Computed values

compound	symmetry	method	remark	mean density of states in a window of roughly ±0.4 eV centred on EF [states/eV per atom]
orthorhombic NbZr2HfO8	C222	TPSS	doubtful	0.325